Calculated properties

## Cl/Si(001)-(2×1), band of the Ge-Cl stretch of Cl bonded to Ge (one mode per cell) at the reacting site before the step SiCl2(g) + Cl* → SiCl3* (at a surface Ge atom next to Ge), 2.4 nm² supercell
DFT (PBEsol) results
harmonic vibrational frequency: 396 cm-1